Calculated properties

crystal	system	theory	remark	lower bound on log10 of the TiN(100):SiO₂ uptake-rate ratio at 150 °C	lower bound on log10 of the TiN(100):SiO₂ uptake-rate ratio at 250 °C	lower bound on log10 of the TiN(100):SiO₂ uptake-rate ratio at 350 °C	upper limit of log10 of the uptake rate on TiN(100) over that on SiO₂ at 150 °C	upper limit of log10 of the uptake rate on TiN(100) over that on SiO₂ at 250 °C	upper limit of log10 of the uptake rate on TiN(100) over that on SiO₂ at 350 °C
bare TiN(100) surface versus an amorphous SiO₂ surface with 4.1 OH per nm²	initial uptake of (benzene)(1,3-cyclohexadiene)ruthenium after the inhibitor aniline (100 Pa; a layer with a one-molecule gap in each cell wherever it stays), precursor partial pressure 10 Pa	transition-state theory on r²SCAN+rVV10 (no better than guessing on published processes)	this method missed its lab check on sticking probabilities; first steps on ideal surfaces, not a film's selectivity; one patch of a glass that a learned potential made; the limits are for a further step that takes 1 s or no time; the slab has a lower form; this approach missed its lab check on selectivity; uptake on SiO2 may be too low; uptake on TiN(100) is rough	-24.8	-20.0	-16.7	-22.1	-15.2	-10.5